- amorphous HfO₂ with 6.7×10¹⁴ OH/cm², reaction O-H* + HfCp(OMe)3 → O-Hf(C5H5)(OMe)2* + MeOH (HfCp(OMe)3 = (cyclopentadienyl)trimethoxohafnium) at a full inhibitor layer of acetic acid (bound by AcOH + OH* → C2H3O2* + H2O; 6.7 per nm²), less one molecule per cell,, slab cell with a surface area of 1.19 nm²: rev-vdW-DF2//r2SCAN+rVV10 (remark: not checked against measurements; a spectator ligand has slipped on or left its metal; an unconfirmed saddle; one patch of a glass that a learned potential made; other bonds change too) transition-state energy (relative to the separated reactants) 0.23 eV, activation barrier (from the adsorbed state) 0.87 eV, shift of the transition-state energy by the inhibitor (inhibited less uninhibited surface, each at its best site) 1.73 eV
- clean W(110), reaction HfCl4 → HfCl3* + Cl* at a full inhibitor layer of benzoic acid (bound by PhCOOH → C7H5O2* + ½ H2; 2.0 per nm²), less one molecule per cell,, slab cell with a surface area of 1.48 nm²: optB88-vdW//r2SCAN+rVV10 (remark: not checked against measurements) transition-state energy (relative to the separated reactants) -2.75 eV, activation barrier (from the adsorbed state) 0.42 eV, shift of the transition-state energy by the inhibitor (inhibited less uninhibited surface, each at its best site) -0.31 eV, reaction energy (from the separated reactants to the adsorbed products) -2.77 eV
- bare TiN(100) surface, reaction C4H7O* + H2O → butanal + OH* at a full inhibitor layer of butanal (bound by butanal → C4H7O* + ½ H2; 5.6 per nm²), slab cell with a surface area of 1.78 nm²: r2SCAN+rVV10 (remark: this method missed its lab check on layers' densities and losses) transition-state energy (relative to the separated reactants) -0.37 eV, reaction energy (from the separated reactants to the separated products, with the surface annealed) -0.09 eV
- clean Cu(111), reaction Hf(NMe2)4 → C8H23HfN4* + H* (by C-H scission; Hf(NMe2)4 = tetrakis(dimethylamido)hafnium) at a full inhibitor layer of 1,3-diisopropylimidazol-2-ylidene (bound by IiPr → IiPr*; 1.3 per nm²), less one molecule per cell,, slab cell with a surface area of 1.48 nm²: optB88-vdW//r2SCAN+rVV10 (remark: not checked against measurements; an unconfirmed saddle) transition-state energy (relative to the separated reactants) -0.58 eV, activation barrier (from the adsorbed state) 0.77 eV
- clean Ru(0001), reaction Ru(tmm)(CO)3 → Ru(tmm)(CO)2* + CO* (Ru(tmm)(CO)3 = tricarbonyl(trimethylenemethane)ruthenium) at a full inhibitor layer of butyltrihydroxysilane (bound by Si(nBu)(OH)3 → SiC4H11O3* + ½ H2; 5.1 per nm²), slab cell with a surface area of 1.57 nm²: r2SCAN+rVV10 (remark: not checked against measurements; a structure isn't fully relaxed; from a constrained structure, not a true saddle; the inhibitors move aside, over an unknown barrier) transition-state energy (relative to the separated reactants) 5.24 eV, activation barrier (from the adsorbed state) 5.65 eV, shift of the transition-state energy by the inhibitor (inhibited less uninhibited surface, each at its best site) 9.17 eV